DFT results

Crystal & Case & Functional & Remark & Result \\
\hline
bond scission HCOOH(a) → CHOH(a) + O(a) on Ru(0001) with an ethylbenzene adlayer of 1.3 molecules/nm² & 1.59 nm² cell, PhEt: ethylbenzene & optB88-vdW//rev-vdW-DF2 & not checked against measurements; an adsorbed state may be short-lived & surface reaction energy ΔE, each adsorbate in its own cell -0.49 eV \\
the reaction Al(CH3)2* + MoCl5* → Al(CH3)2Cl* + MoCl4* on Mo(111) & - & RPBE//rev-vdW-DF2 & this method puts whole depositions too far uphill & surface reaction energy ΔE, each adsorbate in its own cell -0.67 eV \\
non-crystalline SiO$_{2}$ with 4.1 surface OH groups per square nanometer & reaction O-H* + HfCp(NMe2)3 → O-Hf(C5H5)(NMe2)2* + HNMe2 (HfCp(NMe2)3 = (cyclopentadienyl)tris(dimethylamido)hafnium) at a full inhibitor layer of butylphosphonic acid (bound by BuPO3H2 + OH* → PC4H10O3* + H2O; 3.4 per nm²), 1.45 nm² periodic slab model & HSE06-D3(BJ)//r2SCAN+rVV10 & not checked against measurements; one patch of a glass that a learned potential made; the separated products may be too high; the slab has a lower form & reaction energy between isolated reactants and isolated products 0.40 eV \\